DFT results

Calculations on interstitial O near the interface of Al2O3 on Ga-terminated GaAs(001) (8.1 Å into the GaAs from interface 2, the lower cation-terminated (001) face of GaAs against Al2O3, bonded to 1 As + 1 Ga at charge 0, bonded to 4 Ga at charge -2) with HISS (remark: one site in one model; shallow levels aren't counted) yield an energetically favoured charge state with EF at the top of the GaAs valence band of 0.00 e and a stable defect charge state at EF = EC of GaAs of -2 e.
Calculations on a near-interface V_As in a pseudomorphic Al0.25Ga0.75As/GaAs(001) heterostructure (6.4 Å deep in GaAs, measured from interface 1, 4-fold coordinated by Ga) with TASK (remark: one site in one model; shallow levels aren't counted; the defect moves or rebonds away from this site) yield an energetically favoured charge state with EF at the top of the GaAs valence band of 1 e and a stable defect charge state at EF = EC of GaAs of -3 e.